Simulation summary

cubic Ti2PdAu (Fm-3m) by HSE12s → theoretical energy gap 0.0 eV
orthorhombic MgLa2 (Cmcm), under biaxial strain of +1% in the (001) plane, other dimensions fixed by AM05 → theoretical energy gap 0.0 eV
orthorhombic Ru2Ir2Co (Immm) by HSE06 hybrid DFT → theoretical energy gap 0.0 eV
orthorhombic CaS3 (Aea2) by BEEF-vdW → theoretical energy gap 1.1 eV